optB88-vdW gives a neutral Al-on-P antisite (next to 4 In) in ordered In1.5Al0.5NP (space group No. 156) (32-atom supercell, elemental reference states) (remark: doubtful: it includes the strain energy of another functional's geometry) a formation energy of 1.6 eV. LDA gives a neutral vacant Ga site (site 2 of 6) in Ga6As5Sb (space group No. 156) (36-atom supercell, elemental reference states) (remark: doubtful: it includes the strain energy of another functional's geometry) a formation energy of 3.2 eV. HSE06 predicts that Ti3IrCo2 (space group P4/mmm) (remark: doubtful: it includes the strain energy of another functional's geometry) has a formation energy of -0.7 eV/atom. r²SCAN predicts that Mo-site vanadium in MoBaF6 (space group No. 148) (1 of 4 replaced) (remark: doubtful: the run may have ended in a false, metastable or unconverged electronic or spin state) has a substitution energy of -2.8 eV.